| Crystal | Space group | System | experimental value | Functional | Remark | Result |
|---|---|---|---|---|---|---|
| Fe4Mn3 | R3m | Cr on the Fe site (site 3 of 4), with 25% chromium | - | r2SCAN+rVV10 | not the ground state; doubtful | DOS within ~0.4 eV of EF 0.934 states/eV per atom; spin polarization ratio near the Fermi energy -42.03 %; total magnetic moment per cell 15.68 Bohr magnetons; maximum spin magnetic moment on a single atom 3.528 Bohr magnetons |
| ScSbSe2Te | - | sheet | - | HSEsol | doubtful | ionization potential (IP) 5.17 eV |
| 1T-titanium disulphide | - | Hf on the Ti site, 1-in-9 replacement | - | rVV10 | - | DOS within ~0.4 eV of EF 0.225 states/eV per atom |
| Cu5Co6Ru | Pm | neutral Cu vacancy (next to 4 Co and 8 Cu), 48 atoms per supercell | - | r2SCAN | - | average displacement of first-nearest-neighbor atoms away from the defect site -0.028 Å; maximum host-atom displacement 0.059 Å |
| BiCoLa2Ca | P4/mmm | neutral Bi self-interstitial, 30 atoms per supercell | - | HSE06 | - | DOS within ~0.4 eV of EF 0.497 states/eV per atom |
| ordered MoS1.5Te0.5 | - | vanadium on the Mo site (next to 4 S and 2 Te) in a sheet, 1-in-12 replacement | - | HISS | doubtful | computed widest DOS gap near the Fermi level EF 0.874 eV; computed HOMO-LUMO gap 0.874 eV |
| CuAl2-type iron distannide | - | Nb on the Fe site, with 12.5% niobium | - | PBEsol | not the ground state | DOS within ~0.4 eV of EF 0.650 states/eV per atom; spin polarization ratio near the Fermi energy -26.85 %; total magnetic moment per cell 9.49 Bohr magnetons; maximum spin magnetic moment on a single atom 1.777 Bohr magnetons |
| rock-salt SnSe | Fm-3m | Zn substituting for Sn, 1 in 16 | - | r2SCAN | doubtful: the cells may differ in a second way, such as a distortion that only some of them made, so their differences needn't come from the stated change | substitutional energy -0.28 eV |
| Sn2AsTe | R3m | P on the As site, 1-in-7 replacement | - | HSE06 | - | substitutional energy 0.21 eV |
| H-phase AlTi2N | - | Sb on the Ti site, 1-in-16 replacement | - | HSE06 | doubtful: it includes the strain energy of another functional's geometry | substitutional energy 4.83 eV |
| AlVO3 | P21/m | (100) slab, 14.7 Å thick | - | HSE06 | not the ground state | maximum spin magnetic moment on a single atom 1.695 Bohr magnetons |
| Ca3N | P63/mcm | C on the N site, 1-in-6 replacement | - | HISS | - | DOS within ~0.4 eV of EF 0.373 states/eV per atom |
| PdAu2Sn4 | C2/m | (010) surface, 10.4 Å film | - | HSE12s | - | computed E_gap 0.00 eV |
| Zn4Pd2Pt3 | P-3m1 | - | - | r2SCAN+D3(BJ)-ATM | - | DOS within ~0.2 eV of EF 0.259 states/eV per atom |
| AlCo4Sc | F-43m | - | - | PBEsol+DMFT | - | long-time d-shell moment in the paramagnet (maximum over sites) 0.395 Bohr magnetons; largest instantaneous d-shell magnetic moment 1.475 Bohr magnetons |
| Pb3Sn | I-42d | - | - | r2SCAN | doubtful: the cell and its end members may not have kept one structure | ΔH_mix from the I41/amd end members Sn and Pb 3.083 meV per atom |
| AlMoSr4O8 | Cmmm | neutral O vacancy (next to 1 Mo), 28 atoms per supercell | - | HSE06 | - | DOS within ~0.4 eV of EF 0.004 states/eV per atom; total magnetic moment per cell 4 Bohr magnetons |
| SrCuBiSe3 | P21/m | - | - | PET-OMat-S+D3(BJ) (machine-learned potential) | - | GH 23.76 GPa; Young's modulus (Voigt–Reuss–Hill average) 60.80 GPa; ν (Hill average) 0.280; longitudinal acoustic velocity (polycrystalline average) 3.471 km s⁻¹; transverse acoustic velocity vT in polycrystalline form 1.920 km s⁻¹; θD from elastic constants 216.0 K |
| BaCs2I4 | C2/m | (010) slab, 10.1 Å thick | - | HSE12 | doubtful: it includes the strain energy of another functional's geometry | surface energy σ 0.17 J/m2 |
| Pt3IrBa2Ge4 | P-4m2 | Cs on the Ba site, 1-in-8 replacement | - | BEEF-vdW | doubtful: the cells may differ in a second way, such as a distortion that only some of them made, so their differences needn't come from the stated change | DOS within ~0.4 eV of EF 0.551 states/eV per atom |
| Cu2SiTe3 | Cc | - | - | revPBE0 | - | computed E_gap 1.70 eV |
| BiAg4Sb | F-43m | neutral N interstitial, 24-atom supercell, elemental reference states | - | PET-OMAD-S (machine-learned potential) | - | ΔEf 2.30 eV |
| Au5Sc | P-62m | - | - | PBEsol | - | atomic volume 17.3 Å^3/atom |
| PtSi2 | Pnnm | Bi substituting for Si, 1 in 16 | - | r2SCAN | - | a 5.584 Å; b-axis length 6.068 Å; unit-cell parameter c 2.965 Å; average of the 6 shortest interatomic distances from the doping site 2.828 Å; lattice volume change on a per-atom basis 4.782 % |
| ordered In0.5Al0.5Sb | R3m | neutral In vacancy (site 2 of 2), 32-atom supercell, elemental reference states | - | MACE-MPA-0 (machine-learned potential) | - | ΔEf 1.08 eV |
| γ′-GaSe | R-3m | sheet, 3 layers | GaSe (phase not stated): electron affinity 3.35 eV | TASK | - | E_vac − E_CBM 3.07 eV |
| ordered NbW0.5Mo0.5Se4 | P-6m2 | neutral F interstitial, 36-atom supercell, elemental reference states | - | r2SCAN+D3(BJ)-ATM | doubtful: it includes the strain energy of another functional's geometry | ΔEf -1.05 eV |
| ordered Ta1.75Nb0.25C | P3m1 | Cl on the C site (site 4 of 4), 1-in-16 replacement | - | SOGGA | doubtful: it includes the strain energy of another functional's geometry | substitutional energy 4.17 eV |
| Hg6BeTe7 | R3 | neutral Te self-interstitial, 28-atom supercell, elemental reference states | - | PET-OMat-S (machine-learned potential) | - | ΔEf 1.35 eV |
| CuAl2-type dichromium boride | - | F on the B site, 1-in-8 replacement | - | BEEF-vdW | doubtful: it includes the strain energy of another functional's geometry | substitutional energy 3.28 eV |
| MgNb2Rh3 | P4/mmm | - | - | HSE06 | - | DOS within ~0.2 eV of EF 0.677 states/eV per atom |
| L12 ZnCu3 | - | Li on the Cu site, 1-in-24 replacement | - | r2SCAN | - | substitutional energy -0.19 eV |